Crystal	Space group	Theory	B0 [GPa]
SnInTlZnP4	I-4, #82	MACE-MPA-0 (machine-learned potential)	66
ZnSr3N	Pm-3m, #221	SevenNet-0 (machine-learned potential)	38
Ga3BP3As	Amm2, #38	PBEsol	93
GaZn2AgS4	I-42m, #121	PBEsol	76
Ta2Ba3O8	R-3m, #166	PBEsol	75
lanthanum orthoantimonate	I41/a, #88	MACE-MPA-0 (machine-learned potential)	116
Cs3Fr3H2Cl4	C2/m, #12	PBEsol	12
BeCd4SeTe4	R3m, #160	PET-OMat-S (machine-learned potential)	39